DFT results

* Cu3VSe2S2 (Cmm2, orthorhombic), (010)-plane biaxial strain: +1.2%: DFT-r2SCAN (remark: doubtful) effective mass of electrons 1.70 m_e
* Cs2SeBr6 (Fm-3m, cubic), (001)-plane biaxial strain: -0.5%: DFT-PBEsol cell volume per atom 34 Å3/atom
* BiPd (P21/c, monoclinic): DFT-PBE ΔHf -0.3 eV atom⁻¹
* HfSi (P63/mmc, hexagonal), P = 1.5 GPa: DFT-PBE unit cell dimension a 3.718 Å, lattice parameter c 6.643 Å, D_calc 8.626 g/cm3, mean distance to the closest neighbouring atom 2.714 Å, distance from hafnium to the closest atom in its first coordination shell 2.714 Å, maximum first-shell bond length around hafnium 2.714 Å [experiment: HfSi (FeB type, Pnma) at ambient pressure: density = 10.27 g/cm³]
* AsSbS3, sheet: HSE03 calculated minimum vertical band gap 1.393 eV
* HfZr2N3 (I4/mmm, tetragonal): rSCAN average DOS within approximately ±0.2 eV of the Fermi level 0.297 states/eV per atom
* IrRh (P4/mmm, tetragonal), (001)-plane biaxial strain: -1.5%: vdW-DF-cx average DOS within approximately ±0.2 eV of the Fermi level 1.083 states/eV per atom, average Fermi velocity 6.256 10⁵ m/s, energy difference ΔE with respect to the unstrained lattice 12.53 meV per atom, ⟨σ∥⟩ (tension positive) -10.06 GPa
* Na2ZnMnF7 (Imma, orthorhombic): DFT-r2SCAN net spin moment 0.4 Bohr magnetons per atom